DFT results

compound	case	method	remark	ΔE_rxn of O vacancy filling (½F2 reference, charge 0 → +1, EF = EC, negative when favored) [eV]	ΔE_rxn of O vacancy filling (½F2 reference, charge +2 → +1, EF = EC, negative when favored) [eV]
O-site F dopant in a-InGaZnO4	O site originally coordinated by three In (2.06, 2.21, 2.24 Å) and one Zn (2.16 Å)	r2SCAN	a learned potential made the glass; not checked against measurements; one site in one model	-4.57	-5.03